RPBE//r2SCAN+rVV10 predicts that the reaction In(HCOO)3* → In vacancy + In(HCOO)3(g) at a top In atom (originally bonded to 3 O and 3 F) on fluorinated bixbyite In<sub>2</sub>O<sub>3</sub>(111) with 3.4 F/nm² (1.78 nm² cell) (remark: not checked against measurements; a state may be metastable) has a desorption energy (E<sub>des</sub>) of the etch product of 1.38 eV. harmonic transition-state theory on rev-vdW-DF2 predicts that the reaction H2O* + O* → 2 OH* on Si-terminated tetragonal MoSi2(112) precovered with 14.5 O per nm² (1.24 nm² cell) (remark: this method missed its lab check on clean surfaces' barriers; the surface itself rearranges; the layer has a lower arrangement that the search missed; the layer rearranges into a lower form than its reference; may include a further rebuilding of the surface) has a 200 °C forward rate constant per site at unit coverages, log10(k/s⁻¹) of 11.8, a 300 °C forward rate constant per site at unit coverages, log10(k/s⁻¹) of 12.0 and a 400 °C forward rate constant per site at unit coverages, log10(k/s⁻¹) of 12.2.